First-principles data

| Formula | Space group | System | Method | Remark | Result |
|---|---|---|---|---|---|
| Si₂₇C₁₈O₄₅H₅₄ supercell representing low-k OSG (SiCOH) with 2 terminal methyls per 3 Si | - | reaction Si-CH3 + NH3 → Si-NH2 + CH4 of one molecule with one Si-CH3 bond, at one 1.83 Å bond picked for a low transition state, with the attacked Si bonded to 3 O and 1 C, and the leaving C to 3 H and 1 Si at angles of 110°, 110° and 112° to the bond | transition-state theory on r2SCAN+rVV10 | not checked against measurements; the glass is a bond-switching model; may be several orders of magnitude too high; no tunnelling or back reaction | log10 of the reaction rate constant k in s⁻¹ at 25 °C, starting from the molecular precursor state beside the bond -8.7; log₁₀ of the pseudo-first-order rate constant per bond in s⁻¹, in equilibrium with gas at 1 bar and 25 °C -23.7 |
| amorphous SiO2 on amorphous InGaZnO4 (model 2) | - | Zn atom (bonded to 4 O at 1.97 to 2.06 Å; 2.5 Å from the defect's centre; 2.1 Å into the amorphous InGaZnO4 from the interface) at interstitial H (charge +1; 0.1 Å into the amorphous InGaZnO4 from the interface) in a stack | r2SCAN ΔSCF on HSE06 geometries | atoms' shifts narrowly missed their lab check; one small model of the interface | Zn 2p core-electron binding energy shift (ΔCEBE), zeroed at the interior average of the amorphous InGaZnO₄ film without the defect 1.39 eV |
| conversion of [Cu(H₂O)₄]⁺ plus C₃H₁₀N₂ to [Cu(C₃H₁₀N₂)(H₂O)]⁺ plus 3 H₂O in aqueous medium | - | ligand, in any protonation state: 1,3-diaminopropane | ωB97M-V/C-PCM//B3LYP-D4 with no outer waters | the same calculation in ωB97M-V/SMD missed its lab check | log₁₀ K_bind (25 °C) 13.3 |
| polar orthorhombic (Pca21) ZrO2 with Sr on 3.12% of the cation sites and compensating vacancies on 1.56% of the O sites | - | (001) film at +2% biaxial strain, one quasi-random Zr31SrO63 cell, single domain, axis 1 the long one and 3 along the polarization as counted from fluorite | DFT (PBEsol) | not checked against measurements | C44 73 GPa; C55 58 GPa; C66 87 GPa |
| interstitial H in non-crystalline In-Zn oxide of metal ratio In:Zn = 1:1 | - | 162-atom sample no. 3, Fermi level at the conduction band minimum, against ½H2 | DFT (r2SCAN) | a learned potential made the glass; not checked against measurements | E_form (q = +1, most stable site) -1.42 eV; lowest formation energy over sites at charge -1, considering only hydride configurations at -1 1.39 eV |
| hydroxylated m-ZrO₂(-111) with 4.5 bridging OH/nm² | - | reaction O-[C3H9Si]* + Zr(NMe2)4 → O-Zr(NMe2)3* + [C3H9Si]NMe2 (Zr(NMe2)4 = tetrakis(dimethylamido)zirconium) at a full inhibitor layer of (dimethylamino)trimethylsilane (bound by SiMe3(NMe2) + H* → SiC3H9* + C2H7N; 3.0 per nm²), 1.33 nm² cell | ωB97M-V//r2SCAN+rVV10 | not checked against measurements | reaction energy from the separated reactants to the adsorbed products 1.73 eV; ΔE_rxn (separated reactants → separated products) -0.12 eV |
| As in place of one Si atom 5.1 Å below the Si-terminated C49-TiSi2(021) surface | - | axes a < c < b | rev-vdW-DF2 | the real surface would probably be partly covered by its own adatoms | As height above the topmost atoms of the clean surface -5.06 Å; shift of As from its lattice site 0.02 Å; shortest As–Si distance 2.59 Å; shortest As–Ti distance 2.64 Å; Bader charge of the arsenic atom -0.81 e; largest host-lattice atomic displacement u_max 0.09 Å |
| Rh2Si | Pnma | (011) surface, outer planes as cut: Rh2/Rh2/Si2/Si2 at depths of 0.0/0.9/1.1/2.1 Å, axes: 5.5 × 3.9 × 7.4 Å | r2SCAN+rVV10//rev-vdW-DF2 | not checked against measurements | surface formation energy 2.75 J/m^2 |
| 2×1-reconstructed silicon (100) surface with each dimer capped by one NH₂ and one H, every NH₂ at the same end along the row | - | reaction N-H* + AlMe2(OiPr) → N-AlMe(OiPr)* + CH4 (first ligand exchange), 1.18 nm² cell | r2SCAN+rVV10 | - | change in the slab's outward dipole per supercell on going from the initial surface to the saddle point 0.06 e Å; Hirshfeld charge on the reacting N atom in the transition state -0.30 e; Hirshfeld charge on the reacting H atom in the transition state 0.06 e; Hirshfeld charge on the reacting Al atom in the transition state 0.50 e; Hirshfeld charge on the reacting C atom in the transition state -0.21 e; shift in the cell's dipole toward the vacuum after the step and purge of any gaseous product, referenced to the pre-step surface 0.29 e Å |
| zircon-type HfSiO₄ | - | Va_{Si}, net spin 2 μB at charge 0 and 1 μB at charge -1 | HSE06 + one-dimensional multiphonon theory | the same atoms are lower as another defect; from an extrapolated curve; other routes probably dominate; such values missed their lab check badly, and real capture can be far faster | direct multiphonon hole capture cross-section at room temperature, charge state -1 1.5e-16 cm²; direct multiphonon hole capture cross-section at 150 K, charge state -1 1.2e-16 cm²; direct multiphonon hole capture cross-section at 450 K, charge state -1 2.5e-16 cm²; hole trapping coefficient at room temperature via direct multiphonon emission, trap charge state -1 prior to capture 9.2e-10 cm³/s; thermal activation energy of σp near 300 K, hole capture by the defect in charge state -1 0.03 eV |
| vacant N site near the boundary between SiO₂ and GaN(1-100) | - | 3.4 Å into the GaN from interface 2, at a site bonded to 4 Ga | DFT (r2SCAN) | one site in one model; one charge is only metastable; the same calculation in HSE06 missed its lab check | Et − Ev (+2/+1), GaN -0.03 eV; Et − Ev (0/-1), GaN 2.49 eV |
| Ni3AuSi6 | R-3m | r2SCAN structure | HSE06 + Boltzmann transport with a constant relaxation time | the same calculation in r2SCAN missed its lab check on Hall coefficients for a constant mean free path; so anisotropic that a polycrystal's value can lie far from the mean | ordinary low-field Hall coefficient RH for B ∥ a at 295 K (negative for electrons) 3.29 ×10⁻¹⁰ m³/C; weak-field ordinary Hall constant at 295 K for a c-axis field (positive if hole-like) 2.17 ×10⁻¹⁰ m³/C; direction-averaged ordinary low-field Hall coefficient RH at 295 K (negative for electrons) 2.92 ×10⁻¹⁰ m³/C |